Within r²SCAN+rVV10, ReClF3 (#2) is found to have a field gradient Vzz (Re) of 25.2 ×10²¹ V/m², a field gradient's asymmetry (Re) of 0.93, a quadrupole coupling size (Re) of 1181 MHz, a highest NQR line (Re) of 316 MHz, a field gradient Vzz (Cl) of 12.1 ×10²¹ V/m² and a field gradient's asymmetry (Cl) of 0.89.
Within r²SCAN+U, KMnF4·H2O (#15) is found to have a gap slope with pressure of -53.4 meV/GPa, a computed gap slope with log volume of 1.30 eV, a log moment slope with log volume of 0.07 and a hydrostatic bulk modulus of 24.4 GPa.
ZnGaAl4 (#63) was studied in DFT (r2SCAN), where its states at the Fermi level equals 0.35 per eV per atom.
LaAgGa2 (#63) was studied in DFT (r2SCAN), where its volume equals 21.4 Å³/atom.